Computed values

r2SCAN+rVV10 gives monoclinic Ag2SnTe3 (silver tin telluride) (Cc) a ρ of 6.05 g/cm3, a decomposition energy (negative if stable) of 39 meV/atom and a cohesive energy of 3.01 eV atom⁻¹.
DFT (r2SCAN) gives cubic Eu3TlC (europium thallium carbide) (Pm-3m) a ρ of 8.18 g/cm3, a decomposition energy (negative if stable) of 200 meV/atom, a cohesive energy of 3.37 eV atom⁻¹ and a total DOS at the Fermi energy of 1.82 per eV per atom.
r2SCAN+U predicts that rhombohedral NiMn2WO6 (nickel manganese tungsten oxide) (R3) has a ρ of 6.67 g/cm3 and a decomposition energy (negative if stable) of 38 meV/atom.
DFT (r2SCAN) predicts that triclinic Na3MgNbO5 (sodium magnesium niobium oxide) (P-1) has a ρ of 3.93 g/cm3, a decomposition energy (negative if stable) of 34 meV/atom and a cohesive energy of 5.07 eV atom⁻¹.
DFT (PBE) gives hexagonal DyIr3B2 (dysprosium iridium boride) (P6/mmm) a ρ of 15.55 g/cm3, a decomposition energy (negative if stable) of -32 meV/atom and a total DOS at the Fermi energy of 0.30 per eV per atom.
r2SCAN+rVV10 gives rhombohedral Ca4Ni3C8 (calcium nickel carbide) (R-3m) (no spin) a ρ of 2.59 g/cm3, a cohesive energy of 5.56 eV atom⁻¹ and a total DOS at the Fermi energy of 0.70 per eV per atom.
r2SCAN+rVV10 predicts that cubic intermetallic Fe2CoIr (Fm-3m) has a ρ of 12.00 g/cm3 and a total DOS at the Fermi energy of 0.637 per eV per atom.
DFT (r2SCAN) gives tetragonal intermetallic Nb2Ni3CdSn3 (I-4m2) a ρ of 8.39 g/cm3, a decomposition energy (negative if stable) of 25 meV/atom, a cohesive energy of 4.41 eV atom⁻¹ and a total DOS at the Fermi energy of 0.13 per eV per atom.